- hexagonal Nb₃Se₂S₄ [P-6m2], (0001) face: PBE work function 6.10 eV
- cubic Sr₃Ir₄Sn₄ [I-43m], (110) face, another termination: PBE work function 2.69 eV
- trigonal Li₃Sc₄Po₈ [P-3m1], (0001) face: r2SCAN+rVV10 work function 5.63 eV
- orthorhombic ThSn₂ [Cmcm], (010) face: PBE work function 3.86 eV
- cubic LaPt₃ [Pm-3m], (111) face: r2SCAN+rVV10 work function 3.80 eV
- tetragonal PtHg₂ [P4/mmm], (111) face: PBE work function 4.50 eV
- WPt [Pmma], (100) surface: PBE work function 5.20 eV
- tetragonal LaRhSi [P4/nmm], (001) face: PBE work function 2.29 eV